CuRhGeS4 in Imma; r2SCAN with spin–orbit coupling; valence spin splitting 0.00 meV; valence spin splitting coefficient α 0.00 eV Å; conduction spin splitting 0.00 meV; conduction spin splitting coefficient α 0.00 eV Å
NaBC4O8 in Cmcm; r²SCAN; gap slope with pressure -47.7 meV/GPa; calculated gap slope with log volume 0.91 eV; calculated least direct gap slope with log volume 0.82 eV; hydrostatic bulk modulus 19.1 GPa
MgGaSn2 in P4/mmm; r²SCAN; width of hyperbolic range 0.00 eV; mean interband ε2 from 800 to 2500 nm 70
DyIr3B2 in P6/mmm; r²SCAN; permittivity at 633 nm (ε1) 8.9; permittivity at 633 nm (ε2) 17
Ca3AgIn12 in P4/mmm; r²SCAN; colour CIELAB (L*) 93; colour CIELAB (a*) -1; colour CIELAB (b*) 2; colour CIELAB (C*) 2
AgAu4Zn2Si in R-3m; r²SCAN; plasma frequency 7.16 eV; rms Fermi velocity 11.2 ×10⁵ m/s; resistivity times mean free path 11.1 ×10⁻¹⁶ Ω m²; lowest plasma frequency 6.69 eV; highest plasma frequency 7.39 eV; resistivity times mean free path along best axis 10.5 ×10⁻¹⁶ Ω m²
C10H17BN4O5 in P21; r2SCAN+rVV10; mean Bader basin volume (C) 8.0 Å³; mean Bader basin volume (H) 5.2 Å³; mean Bader basin volume (B) 2.6 Å³; mean Bader basin volume (O) 16.1 Å³; mean Bader basin volume (N) 15.4 Å³
ordered LaPd2As0.5P1.5 in P-4m2; r²SCAN; interband ε2 (3 eV) 12; interband ε2 (5 eV) 7.0